[PBE+U] Na₂CoC₂O₆ (P-1, no. 2): formation energy per atom = -1.9 eV atom⁻¹
[LDA] litharge (lead(II) oxide) (remark: doubtful: it includes the strain energy of another functional's geometry): formation energy per atom = -1.3 eV atom⁻¹ [observed: formation enthalpy -219.2 kJ/mol (litharge, tetragonal, B10 type, 298 K)]
[MACE-MPA-0 (machine-learned potential)] MnZnTe₂ (P-4m2, no. 115): formation energy per atom = -0.3 eV atom⁻¹
[WC] MoSi₃C₄ (P3m1, no. 156) (remark: doubtful: it includes the strain energy of another functional's geometry): formation energy per atom = 0.0 eV atom⁻¹
[MACE-MPA-0 (machine-learned potential)] Hf₃NbO₈ (Pmm2, no. 25): formation energy per atom = -3.4 eV atom⁻¹
[r²SCAN] In₂ScGaO₆ (P-6m2, no. 187): formation energy per atom = -2.4 eV atom⁻¹
[LDA] MnVNP (Cc, no. 9): formation energy per atom = -0.9 eV atom⁻¹
[PBE+D3(BJ)] ScTaCl₈ (P2, no. 3): formation energy per atom = -1.7 eV atom⁻¹
[rVV10] layered perovskite La₂Ag₂Ti₃O₁₀ (remark: doubtful: it includes the strain energy of another functional's geometry): formation energy per atom = -2.8 eV atom⁻¹
[MS2] InGa₄AlN₆ (P3m1, no. 156) (remark: doubtful: it includes the strain energy of another functional's geometry): formation energy per atom = -0.5 eV atom⁻¹
[PBE] Ag₅NBr₂ (R-3m, no. 166) (remark: doubtful: it includes the strain energy of another functional's geometry): formation energy per atom = 0.3 eV atom⁻¹
[rVV10] NbTiS4 (P-6m2): formation energy per atom = -1.2 eV atom⁻¹
[PBEsol] ordered GaP₀.₅As₀.₂₅Sb₀.₂₅ (Pmm2, no. 25) (remark: doubtful: it includes the strain energy of another functional's geometry): formation energy per atom = -0.3 eV atom⁻¹
[PBEsol] La3YAl4O12 (Im-3m): formation energy per atom = -3.4 eV atom⁻¹
[PBE] AuAlTe₂ (R-3m, no. 166): formation energy per atom = -0.2 eV atom⁻¹
[rev-vdW-DF2] Sn2SSe (Pmc21): formation energy per atom = -0.5 eV atom⁻¹
[PBEsol] ordered Sn₀.₁Si₀.₄Ge₀.₅ (R3m, no. 160): formation energy per atom = 0.1 eV atom⁻¹
[r2SCAN+D3(BJ)] SbBP2 (P3m1): formation energy per atom = 0.2 eV atom⁻¹
[MACE-MPA-0 (machine-learned potential)] CrNbTe₄ (Cmmm, no. 65): formation energy per atom = -0.2 eV atom⁻¹
[PBE] Zr₆Ni₁₆Ga₆Ge (Fm-3m, no. 225): formation energy per atom = -0.6 eV atom⁻¹
[SCAN] ordered In₀.₈Ga₀.₂Sb₀.₆P₀.₄ (Imm2, no. 44) (remark: doubtful: it includes the strain energy of another functional's geometry): formation energy per atom = -0.2 eV atom⁻¹
[PBE] Fe₅NiO₈ (R-3m, no. 166) (remark: not the ground state): formation energy per atom = -1.0 eV atom⁻¹
[PBE] Ca₂TiSnO₆ (P4/mmm, no. 123): formation energy per atom = -2.6 eV atom⁻¹
[SCAN] GeBiSbTe₄ (R3m, no. 160) (remark: doubtful: it includes the strain energy of another functional's geometry): formation energy per atom = -0.1 eV atom⁻¹